Computed values

| Compound | Symmetry | Functional | Shear modulus μ [GPa] | E-modulus [GPa] |
|---|---|---|---|---|
| WSi2N4 | P6_3/mmc, hexagonal | DFT-r2SCAN | 83 | 199 |
| FeTi2NbO8 | C2/m | r2SCAN+U | 109 | 280 |